We ran r2SCAN on ZrZnIn (Amm2) and found that its C44 is 57.9 GPa, its C55 is 73.9 GPa and its C66 is 78.6 GPa.
When BaCu3Sb2 (C2/m) is calculated with r2SCAN (remark: elastically unstable), the C46 is 18.5 GPa.
When SrAu2(SO4)4 (C2/c) is calculated with r2SCAN, the C44 is 15.8 GPa, the C55 is 5.5 GPa, the C66 is 20.3 GPa, the C15 is 8.9 GPa, the C25 is 5.6 GPa and the C35 is 5.6 GPa.
When TaV3Mo8 (Cmmm) is calculated with r2SCAN, the C44 is 91.7 GPa, the C55 is 139 GPa and the C66 is 64.8 GPa.
When RhF5 (C2/c) is calculated with r2SCAN+rVV10, the C44 is 11.4 GPa, the C55 is 26.1 GPa, the C66 is 12.9 GPa, the C15 is -7.7 GPa, the C25 is 1.0 GPa and the C35 is -27.7 GPa.
We ran r2SCAN on ZrNb3Zn8 (P3m1) and found that its C11 is 248 GPa, its C12 is 79.3 GPa, its C13 is 94.1 GPa, its C33 is 236 GPa, its C44 is 85.0 GPa and its C14 is -1.2 GPa.
We ran r2SCAN on La3RhPd2InSn2 (Amm2) and found that its C11 is 134 GPa, its C12 is 72.2 GPa, its C13 is 76.6 GPa, its C22 is 124 GPa, its C23 is 59.3 GPa and its C33 is 123 GPa.
When Ti5In3 (Cmmm) is calculated with r2SCAN, the C44 is 84.3 GPa, the C55 is 83.4 GPa and the C66 is 62.3 GPa.
When Ba3Pd4In2 (C2/m) is calculated with r2SCAN, the C44 is 20.9 GPa, the C55 is 15.1 GPa, the C66 is 14.3 GPa, the C15 is -4.1 GPa, the C25 is 1.5 GPa and the C35 is 3.6 GPa.
We ran r2SCAN+rVV10 on C7H16F3NO3S (P-1) and found that its C24 is -0.7 GPa, its C25 is 0.1 GPa, its C26 is 0.2 GPa, its C34 is -0.1 GPa, its C35 is 0.7 GPa and its C36 is 0.3 GPa.
When Pd4SnSe8 (F-43m) is calculated with r2SCAN, the C11 is 53.6 GPa, the C12 is 43.0 GPa and the C44 is 18.7 GPa.
When Sr2Ir2In3Sn (Cm) is calculated with r2SCAN, the C11 is 74.5 GPa, the C12 is 38.3 GPa, the C13 is 36.0 GPa, the C22 is 125 GPa, the C23 is 72.1 GPa and the C33 is 104 GPa.
We ran r2SCAN on NiAuIn (Imma) and found that its C44 is 74.4 GPa, its C55 is 45.8 GPa and its C66 is 60.3 GPa.
We ran r2SCAN on MgGaRhO4 (P4122) and found that its C11 is 296 GPa, its C12 is 112 GPa, its C13 is 153 GPa, its C33 is 251 GPa, its C44 is 92.6 GPa and its C66 is 50.7 GPa.
When C12H10Cl2HgN4 (P-1) is calculated with r2SCAN+rVV10, the C11 is 18.6 GPa, the C12 is 11.4 GPa, the C13 is 11.1 GPa, the C22 is 33.4 GPa, the C23 is 8.8 GPa and the C33 is 20.5 GPa.
When B8O (Pm) is calculated with r2SCAN, the C46 is 11.5 GPa.
We ran r2SCAN+U on CrTiO4 (C2/m) and found that its C44 is 59.0 GPa, its C55 is 51.8 GPa, its C66 is 51.7 GPa, its C15 is 0.6 GPa, its C25 is -15.7 GPa and its C35 is 6.6 GPa.
We ran r2SCAN on SrPtGaAl2 (I4mm) and found that its C11 is 144 GPa, its C12 is 28.3 GPa, its C13 is 64.0 GPa, its C33 is 145 GPa, its C44 is 49.2 GPa and its C66 is 37.8 GPa.
When MgCd2O3 (Cmc2_1) is calculated with r2SCAN, the C44 is 30.1 GPa, the C55 is 29.2 GPa and the C66 is 24.4 GPa.
We ran r2SCAN+rVV10 on C15H12Br2O (Cc) and found that its C44 is 3.3 GPa, its C55 is 7.9 GPa, its C66 is 3.0 GPa, its C15 is 0.5 GPa, its C25 is 2.6 GPa and its C35 is -1.6 GPa.
We ran r2SCAN on La3Fe2C6 (P2_1/m) and found that its C46 is -7.3 GPa.
We ran r2SCAN on TiRh3Ga2 (Cmmm) and found that its C11 is 304 GPa, its C12 is 145 GPa, its C13 is 187 GPa, its C22 is 297 GPa, its C23 is 200 GPa and its C33 is 237 GPa.
We ran r2SCAN+U on ZnV2O4 (P1) and found that its C45 is -0.1 GPa, its C46 is -0.6 GPa and its C56 is 14.1 GPa.
When SrBiO2I (Cmcm) is calculated with r2SCAN, the C11 is 101 GPa, the C12 is 20.5 GPa, the C13 is 25.0 GPa, the C22 is 45.1 GPa, the C23 is 23.5 GPa and the C33 is 124 GPa.
When SrCuMg(PO4)2 (P-1) is calculated with r2SCAN, the C45 is 0.8 GPa, the C46 is -0.5 GPa and the C56 is 5.9 GPa.
We ran r2SCAN on SrTaAsO6 (P312) and found that its C11 is 259 GPa, its C12 is 128 GPa, its C13 is 56.9 GPa, its C33 is 119 GPa, its C44 is 42.1 GPa and its C15 is 19.4 GPa.
When Ti6In2N (I4/mmm) is calculated with r2SCAN, the C11 is 219 GPa, the C12 is 65.5 GPa, the C13 is 115 GPa, the C33 is 175 GPa, the C44 is 101 GPa and the C66 is 60.0 GPa.
We ran r2SCAN on LaAg6Al6 (Immm) and found that its C11 is 139 GPa, its C12 is 67.5 GPa, its C13 is 67.6 GPa, its C22 is 188 GPa, its C23 is 46.9 GPa and its C33 is 166 GPa.
We ran r2SCAN+rVV10 on Y5GeBi4 (I4/m) and found that its C16 is 20.3 GPa.
When LaMgPd4In2 (R-3m) is calculated with r2SCAN, the C11 is 152 GPa, the C12 is 89.0 GPa, the C13 is 75.9 GPa, the C33 is 103 GPa, the C44 is 22.2 GPa and the C14 is -6.8 GPa.
We ran r2SCAN on CuAs2O6 (C2/c) (remark: elastically unstable) and found that its C46 is 0.2 GPa.
When C15H12O2 (P2_1) is calculated with r2SCAN+rVV10, the C11 is 17.2 GPa, the C12 is 9.1 GPa, the C13 is 8.4 GPa, the C22 is 16.6 GPa, the C23 is 9.0 GPa and the C33 is 25.1 GPa.